First-principles data

Within DD-PBE0 on HSE06 geometries, the (Sc_Al–Ge_Al) defect complex in aluminum nitride (AlN) (charge 0, spin 1/2, about C1 symmetry, nucleus: Al with 4 N at 1.88 to 1.90 Å, 5.23 Å from the atom with the most spin) (remark: this charge is never the stable one) is found to have a quadrupole coupling constant CQ(²⁷Al) of 1.82 MHz and a spin density integrated over the atom's Voronoi cell of 0.004 electrons.